Calculated properties

compound	system	theory	remark	result
amorphous InGaO_x (In/Ga = 3/1)	O atom (bonded to 2 In and 1 Ga; 3.48 Å from the defect) at an O vacancy (charge +2; the missing O was bonded to 2 In and 1 Ga; nearest metals In at 2.4 Å, In at 2.5 Å, Ga at 3.0 Å, In at 3.2 Å and Ga at 3.4 Å)	r2SCAN	not checked against measurements; a learned potential made the glass; without the cell's charged background, about 0.2 eV higher per unit of positive charge; with the core hole its sign may differ	ΔE$_B$(O 1s, initial state) with respect to the pristine-film O average 0.32 eV; O 1s binding energy shift in the initial-state approximation, relative to the same atom without the defect 0.03 eV
CH$_4$ on free-standing graphene	coverage 0.77 × 10¹⁴ cm⁻², molecular state	r2SCAN+rVV10	-	Bader charge on the adsorbate (net, positive for electron loss) 0.00 e; work function change upon adsorption 0.00 eV
melt-quenched amorphous InGaZnO$_4$ (quench rate 270 K/ps)	9 O atoms (those within 4 Å of the defect) at interstitial H (charge -1; as H on metal; nearest metals Zn at 1.6 Å, Zn at 2.0 Å, In at 2.7 Å, Ga at 2.8 Å and Zn at 3.1 Å)	r2SCAN	not checked against measurements; a learned potential made the glass; usually not the lowest form at this charge; includes a lasting rearrangement of the glass; without the cell's charged background, about 0.2 eV higher per unit of positive charge	mean O 1s binding energy shift in the initial-state approximation, relative to the same atoms without the defect -0.06 eV
gas-phase reaction SeH(SH)⁻ → Se(SH) + H⁻	-	ωB97M-V//ωB97X-D3(BJ)	not checked against measurements	ΔE$_{diss}$(0 K) 2.96 eV
electron-impact fragmentation of SeO$_2$Br$_2$ gas into the cation SeOBr$_2$⁺ and the atomic anion O⁻	-	PBE0-D3(BJ)//ωB97X-D3(BJ)	not checked against measurements	thermochemical threshold E$_{th}$(0 K) 11.11 eV
Cl(ads) as an atomic adsorbate on Si-terminated TaSi$_2$(10$\bar{1}$2)	-	r2SCAN+rVV10//rev-vdW-DF2	the same calculation in rev-vdW-DF2 missed its lab check on binding energies	free energy of adsorption with harmonic vibrational contributions at 200 °C and 10 Pa -2.71 eV; free energy of adsorption with harmonic vibrational contributions at 300 °C and 10 Pa -2.50 eV; free energy of adsorption with harmonic vibrational contributions at 400 °C and 10 Pa -2.29 eV
formation of MoO$_2$Cl* and N* from MoO$_2$NCl* on the Mo/N-terminated β-Mo$_2$N(001) slab	-	RPBE//rev-vdW-DF2	-	E$_a$ from the adsorbed reactant 0.77 eV
interstitial H near the interface of amorphous SiO$_2$ on amorphous InGaZnO$_4$ (model 2)	5.0 Å from interface 1 in a-InGaZnO$_4$, bonded to 1 O for q = +1 and to 2 In for q = -1	HSE06	one site in one model	total spin magnetization in charge state -1 0.00 Bohr magnetons; d(H–In), shortest bond of the H atom, q = -1 1.897 angstrom; IAO partial charge on H (charge state -1) -0.19 e
GaHBr⁺ + H + 2e⁻ channel in electron ionization of gaseous GaH$_2$Br	-	B2GP-PLYP-D3(BJ)//ωB97X-D3(BJ)	not checked against measurements	thermochemical threshold E$_{th}$(0 K) 10.56 eV
[Zn(HO$_2$)$_3$(H$_2$O)$_2$]⁻ dissolved in water	trigonal bipyramidal, singlet, ligand bound by 3 O, protonated at O ×3; ligand, in any protonation state: peroxide	ωB97M-V/SMD//B3LYP-D4 with no outer waters	-	Wiberg bond order of the Zn–O bond to the ligand 0.18; zinc–water Wiberg bond order (WBO) 0.08
aqueous cleavage of the Si-O bond of SiF-O at a corner of the cube Si8O12, whose other corners bear H (a cluster model of SiO2) by H3PO4	explicit solvation by 3 further H2O, 1 mol dm⁻³ etchant, by an associative mechanism	ωB97M-V/C-PCM//B3LYP-D4	this method missed its lab check	ΔG$_{RC}$ relative to isolated reactants (T = 25 °C) 31.7 kJ/mol; Gibbs energy of activation Δ‡G for TS1 measured from the isolated reactants (formation of the Si-O bond, 25 °C) 57.9 kJ/mol; Gibbs free energy of the intermediate (adduct) relative to the separated reactants at 25 °C 30.2 kJ/mol; ΔG$_{TS2}$ (Si-O breaking + H transfer, T = 25 °C, relative to the free reactants) 84.3 kJ/mol; Gibbs free energy of the product complex relative to the separated reactants at 25 °C 20.3 kJ/mol
gas-phase reaction Si(CH3)3(N(CH3)2) + SiF(OSiH3)3 → SiF(CH3)3 + Si(OSiH3)3(N(CH3)2)	second reactant: a molecular model of a fluoride; surface modeled: silica	ωB97X-D3(BJ)	-	S(TS) − S(separated reactants) at 298 K and 1 bar on the singlet spin surface -248.9 J/(mol K); ΔZPE‡ (singlet, relative to separated reactants) 13.0 kJ/mol